Simulation summary

We ran r2SCAN on HSE06 geometries on a defect pair of Fe on the Ga site and Li on the Ga site in α-gallium mononitride (charge +1, spin 3, about Cs symmetry, nucleus: Ga with 4 N at 1.93 to 1.96 Å, 3.2 Å from the atom with the most spin, mean of 2 alike, the higher in isotropic coupling's size of 2 such) (remark: may be spin-contaminated; the isotropic part lacks core polarization; in a test radical the isotropic part was over 25% off the all-electron value) and found that its isotropic hf interaction constant a of ⁶⁹Ga is 13.4 MHz and its axial hyperfine coupling constant b of ⁶⁹Ga (with A∥ = a + 2b) is 1.70 MHz.
We ran DD-PBE0 on HSE06 geometries on Li on the Ga site in zinc-blende gallium monophosphide (F4̄3m) (charge -1, spin 1/2, about C3v symmetry, nucleus: Ga with 4 P at 2.33 to 2.38 Å, 6.01 Å from the atom with the most spin, mean of 3 alike) (remark: rough, as it's sensitive to the k-mesh; the isotropic part lacks core polarization) and found that its isotropic hf interaction constant a of ⁶⁹Ga is 1.20 MHz and its axial hyperfine coupling constant b of ⁶⁹Ga (with A∥ = a + 2b) is 3.88 MHz.
We ran PBEsol on HSE06 geometries on a defect pair of F on the O site and Ti on the Ga site in β-gallium sesquioxide (C2/m) (charge +1, spin 1/2, on the O site with 3 Ga at a mean 1.91 Å and the Ga site with 6 O at a mean 2.00 Å, about C1 symmetry, nucleus: Ga with 5 O at 1.91 to 2.00 Å, 3.25 Å from the atom with the most spin) (remark: the isotropic part lacks core polarization) and found that its isotropic hf interaction constant a of ⁶⁹Ga is 152 MHz and its axial hyperfine coupling constant b of ⁶⁹Ga (with A∥ = a + 2b) is 1.07 MHz.